Computed values

* (10-10) surface of AlN with one NH₂ bonded to each outermost aluminum atom and one H to each outermost nitrogen atom, etch step *Al + *NH2 + HCl(g) → *Al-Cl + NH3(g) (HCl turning NH2 into NH3; once the site has reacted with 1 HCl), simulation cell of 0.93 nm²: r²SCAN+rVV10 (remark: not checked against measurements) adsorption energy before reaction (negative if bound) -0.34 eV
* Ge(111) capped by a monolayer of H, one on each topmost Ge, etch step (*Ge)GeH2Cl + H(g) → *Ge• + GeH3Cl(g) (H• breaking the last Ge-Ge back bond), surface area of 1.25 nm² per cell: HSE06-D3(BJ)//r²SCAN+rVV10 with a ωB97M-V cluster correction (remark: not checked against measurements) adsorption energy before reaction (negative if bound) 0.04 eV, reaction energy (from the separated reactants to the separated products) -0.86 eV, reaction energy (from the separated reactants to the adsorbed products, before desorption) -1.22 eV, desorption energy of the gaseous product 0.36 eV
* a-SiO₂ surface with OH coverage of 4.1 nm⁻², etch step (*O)SiF3 + Cl2(g) → *OCl + SiClF3(g) (Cl2 breaking the last Si-O back bond; once the site has reacted with 1 HF), Si center with bond distances of 1.56, 1.57 and 1.58 Å to F and 1.59 Å to O before reaction, 1.59 Å bond cleaved, 1.45 nm² simulation cell: HSE06-D3(BJ)//r²SCAN+rVV10 with a ωB97M-V cluster correction (remark: not checked against measurements; one patch of a glass that a learned potential made; one site of one small amorphous model; the surface is metastable, as it has a lower form) adsorption energy before reaction (negative if bound) -0.33 eV, reaction energy (from the separated reactants to the separated products) 1.55 eV, reaction energy (from the separated reactants to the adsorbed products, before desorption) 1.15 eV, desorption energy of the gaseous product 0.40 eV
* clean GaP(110) slab, etch step NF3(g) → F (on 1 Ga) + NF2 (on 1 P) (NF3 breaking its N-F bond), surface area of 1.25 nm² per cell: rev-vdW-DF2//r²SCAN+rVV10 (remark: not checked against measurements) adsorption energy before reaction (negative if bound) -0.16 eV, reaction energy (from the separated reactants to the product) -2.20 eV
* W(110) with an ordered (2×1) O adlayer in triply coordinated sites at θ = 1/2, reaction H2 → H* + H* (dissociative adsorption), A = 1.13 nm² per surface cell: RPBE//r²SCAN+rVV10 (remark: not checked against measurements) adsorption energy before reaction (negative if bound) 0.03 eV, reaction energy (from the separated reactants to the product) -0.63 eV
* Si(100)-(2×1), with one F on each dimer atom, etch step (*Si)2(*SiF)GeF + HF(g) → (*Si)2GeF2 + *SiHF (HF breaking the Ge-Si dimer bond; Ge in place of the reacting Si atom), 1.18 nm² cell: HSE06-D3(BJ)//r²SCAN+rVV10 (remark: not checked against measurements) adsorption energy before reaction (negative if bound) -0.46 eV
* β-Si₃N₄(0001) with respective NH₂ and NH surface densities of 6.0 and 6.0 nm⁻², reaction N-H* + AlH3(NMe3) → N-AlH2(NMe3)* + H2 (first ligand exchange), in-plane supercell area of 1.50 nm²: RPBE//r²SCAN+rVV10 (remark: not checked against measurements) adsorption energy before reaction (negative if bound) -0.12 eV, reaction energy (from the separated reactants to the separated products) -0.26 eV, reaction energy (from the separated reactants to the adsorbed products, before desorption) -0.25 eV, desorption energy of the gaseous product -0.01 eV
* TiN(111), with a full layer of NH in the places of the next N, reaction N-H* + TiBr4 → N-TiBr3* + HBr (first ligand exchange), 0.93 nm² cell: rev-vdW-DF2//r²SCAN+rVV10 (remark: not checked against measurements) adsorption energy before reaction (negative if bound) -0.95 eV, reaction energy (from the separated reactants to the separated products) -0.02 eV, reaction energy (from the separated reactants to the separated products, at the best site found) -0.77 eV, reaction energy (from the separated reactants to the adsorbed products, before desorption) -0.50 eV, desorption energy of the gaseous product 0.48 eV
* β-ZrF4(100), ligand transfer F* + HBr → Br* + HF, which hands Br to a top Zr atom (originally bonded to 6 F), 1.54 nm² cell: r²SCAN+rVV10 (remark: not checked against measurements) adsorption energy before reaction (negative if bound) -0.64 eV, reaction energy (from the separated reactants to the separated products) 0.24 eV, reaction energy (from the separated reactants to the adsorbed products, before desorption) -0.30 eV, desorption energy of the gaseous product 0.54 eV
* a-HfO₂ surface, F surface density 6.7 nm⁻², ligand transfer F* + BBr3 → Br* + BFBr2, which hands Br to a top Hf atom (originally bonded to 5 F and 1 O), surface area of 1.19 nm² per cell: rev-vdW-DF2//r²SCAN+rVV10 (remark: not checked against measurements; one patch of a glass that a learned potential made; the surface is metastable, as it has a lower form) adsorption energy before reaction (negative if bound) -1.00 eV, reaction energy (from the separated reactants to the separated products) -0.36 eV, reaction energy (from the separated reactants to the adsorbed products, before desorption) -0.41 eV, desorption energy of the gaseous product 0.04 eV
* otherwise clean InN(11-20), reaction NH3(g) + C2H5* → NH2* + C2H6(g) (exchange with a surface group; the molecule's H atom bonds to the surface group's C atom, and the rest of the molecule stays on the surface) at a surface In atom, a neighbouring N bears H, 1.40 nm² cell: HSE06-D3(BJ)//r²SCAN+rVV10 (remark: not checked against measurements) adsorption energy before reaction (negative if bound) -1.65 eV, reaction energy (from the separated reactants to the separated products) 0.25 eV, reaction energy (from the separated reactants to the separated products, at the best site found) -0.32 eV, reaction energy (from the separated reactants to the adsorbed products, before desorption) -0.25 eV, desorption energy of the gaseous product 0.50 eV
* unpassivated InP(110) surface, reaction AlMe3 → AlMe2* + Me* (dissociative adsorption), A = 1.47 nm² per surface cell: ωB97M-V//r²SCAN+rVV10 (remark: not checked against measurements) adsorption energy before reaction (negative if bound) -1.39 eV, reaction energy (from the separated reactants to the product) -1.40 eV, reaction energy (from the separated reactants to the product, at the best site found) -1.36 eV
* clean GaN(10-10), reaction GeH4(g) → GeH3* + H* (dissociative adsorption; GeH3 goes to the N atom and H to the Ga atom) at two top atoms that face each other across a trough (bare Ga and bare N), 1.32 nm² cell: RPBE//r²SCAN+rVV10 (remark: not checked against measurements) adsorption energy before reaction (negative if bound) 0.03 eV, reaction energy (from the separated reactants to the product) -0.53 eV, reaction energy (from the separated reactants to the product, at the best site found) -1.20 eV
* otherwise hydrogen-terminated 4H-SiC(11-20) surface, reaction SiH2(g) + CH3* → CH2(SiH3)* (insertion in a surface bond) at a surface Si atom, with H bound to one C next to the site, in a cell of 1.07 nm²: RPBE//r²SCAN+rVV10 (remark: not checked against measurements) adsorption energy before reaction (negative if bound) -0.04 eV, reaction energy (from the separated reactants to the product) -2.10 eV
* (100) facet of LiF, ligand transfer F* + BFCl2 → Cl* + BF2Cl, which hands Cl to a top Li atom (originally bonded to 5 F), surface area of 1.18 nm² per cell: RPBE//r²SCAN+rVV10 (remark: not checked against measurements) adsorption energy before reaction (negative if bound) -0.06 eV, reaction energy (from the separated reactants to the separated products) -0.11 eV, reaction energy (from the separated reactants to the adsorbed products, before desorption) -0.03 eV, desorption energy of the gaseous product -0.07 eV